{"compound": "Ca₂PdAu₃In₂", "space_group": "P3m1", "system": "neutral vacant Au site (VAu) (next to 1 Au, 4 Ca, 3 In and 3 Pd), 32-atom cell, from the pure elements", "method": "r2SCAN+SOC", "remark": "doubtful: it includes the strain energy of another functional's geometry", "defect formation energy [eV]": 1.25}
{"compound": "PtPd₁₄Bi", "space_group": "Amm2", "system": "neutral vacant Pd site (VPd) (site 2 of 7), 32-atom cell, from the pure elements", "method": "r2SCAN+rVV10+SOC", "remark": "doubtful: it includes the strain energy of another functional's geometry", "defect formation energy [eV]": 1.38}
{"compound": "C54 RuAl₂", "system": "Fe-on-Al substitution (FeAl), 1 in 32", "method": "HSE06", "ΔE_sub [eV]": 1.70}
{"compound": "YAuSi", "space_group": "P63mc", "method": "r2SCAN+D3(BJ)-ATM+SOC", "remark": "doubtful", "enthalpy of formation [eV per atom]": -0.98}
{"compound": "TaNb₁₁", "system": "(001) film, about 15 Å thick, with Cr for the outermost Nb", "method": "r2SCAN", "net spin moment [μB per atom]": 0.53}
{"compound": "Sn2Ge11Si3", "space_group": "Pm", "system": "Al substituting for Ge (site 1 of 11), 4.55% Al", "method": "HSE06", "calculated HOMO-LUMO gap [eV]": 0.000}
{"compound": "BaSeS", "space_group": "Cmcm", "system": "sheet, 1 layer", "method": "PET-OMat-S+D3(BJ) (machine-learned potential)", "enthalpy of formation [eV per atom]": -1.35}
{"compound": "NaCrSe₂", "space_group": "R3m", "system": "Cl-on-Se substitution (ClSe) (site 2 of 2), 1 in 14", "method": "r2SCAN+rVV10", "remark": "doubtful: it includes the strain energy of another functional's geometry", "ΔE_sub [eV]": -0.30}